DFT results

LuBiSe2 (space group R-3m, no. 166) was studied in r2SCAN+rVV10, where its bulk modulus equals 53 GPa.

In4SnBi4 (space group I4/m, no. 87) was studied in r2SCAN+rVV10, for the best-conducting or the mean polarisation, where its lowest plasmon energy for the electric field along the most conductive direction or averaged over directions equals 12.73 eV.

Within GGA-PBEsol, SrNiIn4 (space group Cmcm, no. 63) is found to have a density ρ of 7.35 g/cm³, a decomposition energy (negative if stable) of -6 meV atom⁻¹ and a D(E_F) of 0.39 per eV per atom.

Ca2P2Se6 (space group P21/c) (temperature: 600, carriers: electrons, doping: 19) was studied in r²SCAN, where its longitudinal elastic constant supplied to AMSET equals 57 GPa.

Within r2SCAN+rVV10, the (101) surface of Ga2TeS2 (space group I41md) (remark: may be polar) is found to have a specific surface energy of 0.7 J m-2.

Y6MgNi2 (space group Immm) was studied in r²SCAN, where its net magnetization equals 0.0 μ_B/atom.

Ga5P3Te3 (space group Cm, no. 8) was studied in r²SCAN, where its formation energy equals -0.4 eV/atom.

Within r²SCAN, Sr8Sc4Ga4O19 (space group Cm, no. 8) is found to have a calculated VBM–CBM gap of 3.3 eV.

K2AgP (space group Cmcm, no. 63) was studied in a thermal average over PBEsol's bands (fitted to HSE06's), where its electron conductivity mass m*_c equals 0.40 m_0.

Tl2GeSe3 (space group P-1, no. 2) was studied in r²SCAN, where its cell volume per atom equals 31 Å3/atom.

Within r²SCAN, a Tl2SnTe3(100) slab (space group Pnma, no. 62) (remark: perhaps lowered by a distortion) is found to have a specific surface energy of 0.2 J m-2.

Within r2SCAN+rVV10, half-Heusler LiMgBi (space group F-43m) is found to have a bulk modulus of 36 GPa.

Within derived from displacements and Berry phases for the dielectric response (r2SCAN), Mg2VO3 (space group P-3m1, no. 164) is found to have a lowest polar phonon frequency of 388 cm-1.

CdSn2As2 (space group R-3m, no. 166) was studied in r2SCAN+rVV10, from the optical spectrum, where its conduction-electron plasma energy equals 5.02 eV.

diindium triselenide (In2Se3) (space group Cc, no. 9) (temperature: 600, bands: hse06, carriers: holes, doping: 19) was studied in strained cells' levels (r2SCAN, without spin-orbit coupling), where its hole deformation potential equals 2.1 eV.

Within r²SCAN, an Al2GeTe(113) slab (space group P-4m2, no. 115) is found to have a specific surface energy of 0.7 J m-2.